DFT results

- tetragonal Sr₂Au₄AlSn₃ in P-4m2, tetragonal, neutral V_Sr, simulation box of 30 atoms: r2SCAN+SOC mean density of states in a window of roughly ±0.4 eV centred on EF 0.407 states/eV per atom
- tetragonal PtPb₃Bi in P4₂/mnm, tetragonal: rev-vdW-DF2 mean density of states in a window of roughly ±0.4 eV centred on EF 0.463 states/eV per atom
- orthorhombic Sc₂Zn₃In₃ in Pmmm, orthorhombic, Nb_Sc, 12.5% Nb substitution: r2SCAN+SOC mean density of states in a window of roughly ±0.4 eV centred on EF 0.391 states/eV per atom
- monoclinic Ba₅Mg₄In₄ in C2/m, monoclinic: r²SCAN mean density of states in a window of roughly ±0.4 eV centred on EF 0.774 states/eV per atom
- Nb2GaC in R-3m, neutral Nb vacancy, 28-atom cell: r2SCAN+rVV10 mean density of states in a window of roughly ±0.4 eV centred on EF 0.393 states/eV per atom
- tetragonal Ni₂CuZn₅ in I4/mmm, tetragonal: r2SCAN-L mean density of states in a window of roughly ±0.4 eV centred on EF 0.398 states/eV per atom
- cubic Sc₂PtPd in Fm-3m, cubic, neutral Pd_Sc, simulation box of 32 atoms: r²SCAN mean density of states in a window of roughly ±0.4 eV centred on EF 0.558 states/eV per atom
- trigonal Sc₆RuP₂ in P31m, trigonal, neutral Hᵢ, simulation box of 27 atoms: BEEF-vdW mean density of states in a window of roughly ±0.4 eV centred on EF 0.943 states/eV per atom